Q: What does r2SCAN+rVV10 give for an α-In2Se3-type In2S3 monolayer (at -1% biaxial strain, uniform polarization reversal at fixed lattice, starting with the fourfold metal below and sixfold above, s is the path length over all atoms) (remark: not checked against measurements)?
A: The energy relative to the start at s = 0.38 Å is 5.7 meV per 5-atom cell, the energy relative to the start at s = 0.68 Å is 13.4 meV per 5-atom cell, the energy relative to the start at s = 0.99 Å is 17.8 meV per 5-atom cell, the energy relative to the start at s = 1.4 Å is 9.1 meV per 5-atom cell, the energy relative to the start at s = 1.95 Å is -33.0 meV per 5-atom cell and the energy relative to the start at s = 2.39 Å is -54.7 meV per 5-atom cell.